DFT results

With r2SCAN ΔSCF on HSE06 geometries, we obtain for an O atom (bonded to 2 Si at 1.61 Å with an angle of 158°; 2.6 Å from the defect's centre; 2.7 Å into the amorphous SiO2 from the interface) at interstitial H (charge -1; 3.1 Å into the amorphous SiO2 from the interface) in a stack of m-HfO$_2$(001) on a-SiO$_2$ (remark: atoms' shifts narrowly missed their lab check; one small model of the interface; includes this model's interface dipole) a core-level O 1s binding-energy shift (relative to the mean line inside the monoclinic HfO2 without the defect) of 1.46 eV. Calculations on an O atom (bonded to C, and to Hf of the surface) of intact adsorbed HCOOH on hydroxyl-terminated monoclinic HfO$_2$ ($\bar{1}$11) (terminal OH: 2.3 nm⁻², bridging OH: 2.3 nm⁻², H$_2$O: 2.3 nm⁻²) (at a coverage of 0.76/nm²) with HSE06 ΔSCF on r2SCAN+rVV10 geometries (remark: not checked against measurements; at best metastable, as a reacted form is lower) yield a core-level O 1s binding-energy shift (relative to O bonded to C in gaseous HCOOH) of -1.49 eV. With r2SCAN ΔSCF, we obtain for a hydrogen–zirconium defect pair ($\mathrm{H_{i}}$–$\mathrm{Zr_{Sc}}$) in bixbyite Sc$_2$O$_3$ (charge 0, on the Sc site with 6 O at 2.08 to 2.16 Å, atom: O with 1 Zr at 2.07 Å and 3 Sc at 2.10 to 2.17 Å, 2.1 Å from the defect) (remark: such values missed their lab check) a core-level O 1s binding-energy shift (relative to the perfect crystal) of 0.32 eV, an initial-state part of the O 1s shift (relative to the perfect crystal) of 0.32 eV and a final-state (screening) part of the O 1s shift (relative to the perfect crystal) of 0.00 eV. With r2SCAN ΔSCF on HSE06 geometries, we obtain for an O atom (bonded to 1 O at 1.48 Å and 2 In at 2.07 to 2.44 Å; 2.8 Å from the defect's centre; 5.8 Å into the amorphous InGa3Zn2O8 from the other interface) at interstitial O (charge 0; 6.4 Å into the amorphous InGa3Zn2O8 from the interface) in a stack of all-amorphous Al$_2$O$_3$-on-InGa$_3$Zn$_2$O$_8$ stack (remark: atoms' shifts narrowly missed their lab check; one small model of the interface; includes a wider rearrangement of the stack; atoms move off their sites; a final state kept from drawing electrons into an empty level) a core-level O 1s binding-energy shift (relative to the mean line inside the amorphous InGa3Zn2O8 without the defect) of 1.48 eV. With RPBE ΔSCF on r2SCAN+rVV10 geometries, we obtain for an O atom (bonded to C and Ti) of intact adsorbed Ti(OMe)4 on clean Si-Co-Si trilayer-terminated CoSi$_2$(111) (at a coverage of 0.91/nm²) (remark: not checked against measurements; the hole is probably overscreened in this small cell) a core-level O 1s binding-energy shift (relative to O bonded to C and Ti in gaseous Ti(OMe)4, after adding the adsorbate-free surface's work function) of -0.19 eV. With PBEsol ΔSCF on r2SCAN+rVV10 geometries, we obtain for an O atom (in C5H7CuO2; bonded to C and Cu; one of 2 alike) of the adsorbed product of the step O-H* + Cu(acac)2 → O-Cu(acac)* + Hacac on hydroxylated α-cristobalite SiO$_2$(101) (single silanols, 4.9 OH/nm²) (at a coverage of 0.61/nm²) (remark: not checked against measurements; the product may have lower forms) a core-level O 1s binding-energy shift (relative to O bonded to 2 H in gaseous H2O) of -1.94 eV. With r2SCAN ΔSCF, we obtain for an O atom (neighbours Ga at 1.84 Å (which has 4 O), Ga at 1.91 Å (5 O), Ga at 1.98 Å (5 O)) in amorphous ternary oxide containing gallium and zinc in a mole ratio of 5 to 1 (quenched structure 5, no defects) (remark: not checked against measurements; a learned potential made the glass) a core-level O 1s binding-energy shift (relative to its element's mean in the defect-free film) of -0.18 eV. With r2SCAN ΔSCF on r2SCAN+rVV10 geometries, we obtain for an O atom (in C4H9O; bonded to C, and to Si of the surface) of reacted tBuOH (split into C4H9O (on Si) and H (on Ge)) on Si$_{0.5}$Ge$_{0.5}$(100)-2×1 with 1 ML of H (one on every dimer atom) (at a coverage of 0.82/nm²) (remark: not checked against measurements; one random arrangement of the alloy; other products may be lower) a core-level O 1s binding-energy shift (relative to O bonded to H and C in gaseous tBuOH) of -2.15 eV, an initial-state part of the O 1s shift (relative to O bonded to H and C in gaseous tBuOH) of 0.49 eV and a final-state (screening) part of the O 1s shift (relative to O bonded to H and C in gaseous tBuOH) of -2.64 eV. Calculations on an O atom (bonded to 4 Hf at 2.06 to 2.44 Å; 4.2 Å from the defect's centre; 4.0 Å into the amorphous HfO2 from the other interface) at an O vacancy (charge +2; 6.1 Å into the amorphous HfO2 from the interface) in a stack of monolayer MoS$_2$ capped with amorphous HfO$_2$ with r2SCAN ΔSCF on HSE06+D3(BJ) geometries (remark: atoms' shifts narrowly missed their lab check; one small model of the interface; includes a wider rearrangement of the stack) yield a core-level O 1s binding-energy shift (relative to the mean line inside the amorphous HfO2 without the defect) of 0.63 eV. Calculations on an O atom (bonded to H and C; donating an H bond to O) of intact adsorbed acetic acid on bare amorphous Al2O3 (coverage 0.90 per nm²) with HSE06 ΔSCF on r2SCAN+rVV10 geometries (remark: not checked against measurements; one small patch, and a learned potential made the glass; at best metastable, as a reacted form is lower) yield a core-level O 1s binding-energy shift (relative to O bonded to H and C in gaseous AcOH) of -0.10 eV. Calculations on an O atom (bonded to 2 Al at 1.82 to 1.90 Å and 2 Ga at 2.17 to 2.20 Å; 5.0 Å from the defect's centre; 1.2 Å into the amorphous Al2O3 from the interface) at interstitial H (charge +1; 0.5 Å into the amorphous Al2O3 from the interface) in a stack of Al$_2$O$_3$ (amorphous) on Ga$_2$O$_3$($\bar{2}$01) (β phase) with HSE06 ΔSCF (remark: atoms' shifts narrowly missed their lab check; one small model of the interface; the glass has partly ordered; includes this model's interface dipole) yield a core-level O 1s binding-energy shift (relative to the mean line inside the β-Ga2O3 without the defect) of 0.55 eV. With r2SCAN ΔSCF, we obtain for an O atom (neighbours Ga at 1.82 Å (which has 4 O), Zn at 1.91 Å (4 O), In at 2.08 Å (4 O); 3.29 Å from the defect) at an O vacancy holding two H (charge 0; as two H on metals; the missing O was bonded to 4 Zn; nearest metals Zn at 1.8 Å, Zn at 2.1 Å, Zn at 2.4 Å, Zn at 2.8 Å and Ga at 3.4 Å) in amorphous In-Ga-Zn-O (In:Ga:Zn = 1:3:6) (remark: not checked against measurements; a learned potential made the glass) a core-level O 1s binding-energy shift (relative to its element's mean in the defect-free film) of 0.46 eV.